Formula, Symmetry, Case, Method, Ionization energy [eV]
potassium magnesium phosphate (11-20), "P6_3, #173", -, GGA-PBEsol, 4.62
MgMnS2 (112), "P-4m2, #115", -, r2SCAN meta-GGA, 5.86
Sc2HfS5 (100), "C2/m, #12", -, r²SCAN+rVV10, 6.40
GaAl3As4, I-42m, (102) surface, r2SCAN meta-GGA, 5.52
NaBiS2, R-3m, (10-14) surface, r2SCAN meta-GGA, 5.00
SrGe8O2 (10-11), "P-3m1, #164", -, r2SCAN meta-GGA, 4.56
Ba3Mg2As2F4 (105), "I4/mmm, #139", -, r2SCAN meta-GGA, 3.52
CsB2PO6, Pna21, (010) surface, r2SCAN meta-GGA, 6.06
CuAlSi2As4 (010), "Pc, #7", -, r2SCAN meta-GGA, 5.13
Ba2Sn (100), "C2/m, #12", -, r2SCAN meta-GGA, 2.01
HfSn2S4 (001), "Pnma, #62", -, r2SCAN meta-GGA, 4.64
LiGa2PS2 (010), "Cmc2_1, #36", -, r2SCAN meta-GGA, 5.35
Ba2Pb3O8, C2/m, (31-1) surface, r2SCAN meta-GGA, 6.15
Zn4Ga2As3I5, Pmm2, (010) surface, r2SCAN meta-GGA, 5.48
ferberite (FeWO4), P2/c, (010) surface, r2SCAN meta-GGA, 4.47
zinc-blende MnSe, F-43m, (110) surface, r2SCAN meta-GGA, 5.85